First-principles data

In2Sb2SeTe5, sheet by DFT-PBEsol (remark: doubtful) => WF 5.0 eV
SSeTi, sheet by DFT (LDA) => WF 5.6 eV
Ti3S5Se, sheet by optB88-vdW (remark: doubtful) => WF 5.8 eV
Mo2S3Se, sheet, constrained to the Ge2S3Se lattice by DFT (r2SCAN) (remark: doubtful) => WF 5.9 eV
CuS, sheet, constrained to the FeS lattice by DFT (LDA) => WF 6.4 eV
O4TiV, sheet by DFT-PBEsol => WF 6.3 eV
HfSe2Te2V, sheet by DFT (LDA) (remark: doubtful) => WF 5.4 eV
TaWS4, sheet, -1.5% uniaxial strain in its plane, at right angles to a shortest lattice vector by DFT-PBE => WF 5.8 eV
ScInNb2S4Se4, sheet by DFT-PBEsol => WF 5.6 eV
LiGaTe2, sheet, on the lattice of InGaTe2 by DFT-PBEsol (remark: doubtful) => WF 6.2 eV
Br4FeMn, sheet by DFT-PBE => WF 5.3 eV
Se2Ta, sheet, constrained to the VSe2 lattice by DFT (LDA) => WF 5.1 eV